First-principles data

LT-PtTiGe, at a pressure of 15 GPa by PBEsol+SOC => calculated band gap 0.69 eV